Crystal; Case; Theory; Remark; Thermodynamic energy threshold E_thr at 0 K [eV]
dissociative attachment process e + VO2 → O⁻ + VO in the gas phase; -; CCSD(T)//ωB97X-D3(BJ); "not checked against measurements; some of this molecule's thresholds have a large triples correction"; 4.34
gas-phase dissociative ionization e⁻ + Et2O → CH3CH2OCH2 + CH3⁺ + 2 e⁻; parent molecule: diethyl ether; PBE0-D3(BJ)//ωB97X-D3(BJ); -; 13.56
the gas-phase dissociative ionization e⁻ + SiI(OMe)2 → SiI(OMe)⁺ + OCH3 + 2 e⁻; -; B2GP-PLYP-D3(BJ)//ωB97X-D3(BJ); not checked against measurements; 11.55
gas-phase dissociative ionization e⁻ + BCpCl2 → BCpCl⁺ + Cl + 2 e⁻; -; ωB97M-V//ωB97X-D3(BJ); not checked against measurements; 9.90
the gas-phase dissociative electron attachment e⁻ + GeMe3(SiCl3) → GeMe2(SiCl3)⁻ + CH3; -; r2SCAN-D4//ωB97X-D3(BJ); not checked against measurements; 0.77
gas-phase dissociative ionization e⁻ + FeMe → Fe⁺ + CH3 + 2 e⁻; -; ωB97M-V//ωB97X-D3(BJ); "not checked against measurements; unsure, as CCSD(T) disagrees; a ground state's spin is unsure"; 9.97
the gas-phase dissociative electron attachment e⁻ + B(SH)2 → B(SH) + SH⁻; -; r2SCAN-D4//ωB97X-D3(BJ); not checked against measurements; 1.63
the gas-phase dissociative electron attachment e⁻ + TiCl(OMe)2 → TiCl(OMe)⁻ + OCH3; -; ωB97M-V//ωB97X-D3(BJ); "not checked against measurements; unsure, as CCSD(T) disagrees"; 3.55
electron-attachment-induced fragmentation of vapor-phase SnF(OH)2 into Sn(OH)2⁻ and neutral F; -; B2GP-PLYP-D3(BJ)//ωB97X-D3(BJ); not checked against measurements; 2.30
gas-phase dissociative ionization e⁻ + IrCp(CO)(PMe3) → IrCp(PMe3) + CO⁺ + 2 e⁻; -; B2GP-PLYP-D3(BJ)//ωB97X-D3(BJ); not checked against measurements; 17.52
gas-phase dissociative ionization e⁻ + Fe(chd)(CO)2 → Fe(CO)2⁺ + chd + 2 e⁻; chd: 1,3-cyclohexadiene; PBE0-D3(BJ)//ωB97X-D3(BJ); "not checked against measurements; a ground state's spin is unsure"; 8.20
gas-phase ion-pair formation e⁻ + 1-C4H8 → CH3CH2CHCH⁺ (rearranged) + H⁻ + e⁻; parent molecule: 1-butene; B2GP-PLYP-D3(BJ)//ωB97X-D3(BJ); not checked against measurements; 11.27